Simulation summary

* Sr₂Cu in I4/mmm, #139, (101) surface plane, 11.0-Å-thick slab: rev-vdW-DF2 electron work function 2.59 eV
* As₂Se₃ in C2/m, #12, Ga atom occupying an As lattice site (3-fold site), 1 in every 12 substituted: DFT-LDA (remark: doubtful: it includes the strain energy of another functional's geometry) energy of substitution -0.40 eV
* Na₃SbO₄ in P4₁22, #91: HISS (remark: doubtful) direction-averaged hole mass mh (harmonic mean) 7.731 m₀
* TaW₄MoN₆ in P3m1, #156: DFT (PBEsol) electronic density of states near the Fermi level (within about 0.4 eV) 0.661 states/eV per atom
* InAl8 in I4/mmm, neutral Al vacancy (next to 11 Al and 1 In), 27-atom cell: hybrid DFT (HSE06) (remark: doubtful) electronic density of states near the Fermi level (within about 0.4 eV) 0.335 states/eV per atom
* Hf₄Zr₂S₃ in P-1, #2: PET-MAD-S 1.6 (machine-learned potential) bulk modulus B 127 GPa
* Ba₂P in Fd-3m, #227, (001) surface plane, 16.4-Å-thick slab: PBEsol+D3(BJ)-ATM electron work function 2.29 eV
* CeAu₄Zn₂ in I4/mmm, #139, Ni atom occupying an Au lattice site, 1 in every 16 substituted: DFT (PBEsol) total magnetic moment per cell 1.74 μ_B, highest spin moment of any atom 0.504 μ_B, electronic density of states near the Fermi level (within about 0.4 eV) 1.464 states/eV per atom, electron spin polarization in an energy window around EF 32.49 %
* ScBiTe₃ in R3m, #160, ultrathin sheet, 2L: HSE06+D3 ⟨dNN⟩ 2.954 Å, separation of the outermost nuclei along the surface normal 17.58 Å, average layer-to-layer distance 10.43 Å
* ordered Sc₀.₈₇₅Al₀.₁₂₅N in Pmmm, #47, neutral vacant N site (site 4 of 4), periodic cell with 32 atoms: DFT (PBEsol) theoretical largest eigenvalue gap in the neighborhood of the Fermi level 0.219 eV, theoretical ε(lowest unoccupied) − ε(highest occupied) 0.000 eV
* D1a WNi₄, Mo atom occupying a W lattice site, 16.7% Mo doping: DFT (r2SCAN) lattice constant a 5.683 Å, lattice parameter c 3.514 Å, average bond length at the dopant site (12 nearest neighbors) 2.526 Å, atomic volume change ΔΩ/Ω0 -0.045 %
* Bi₃InSe₆ in Cmc2₁, #36: DFT (r2SCAN) (remark: doubtful) effective mass of electrons 0.28 m₀